Computed values

HBr/a-HfO2 (coverage 7.5 nm⁻², clean starting surface), surface area of 1.20 nm² per cell by r2SCAN+rVV10 (remark: a rebuilt layer, which a real surface needn't reach; from a provisional projection; one patch of a glass that a learned potential made) -> mean Br-Hf ICOHP for added Br bonded to 1 Hf -5.19 eV, avg. Br-Hf bond order from ICOBI, added Br on 1 Hf 1.03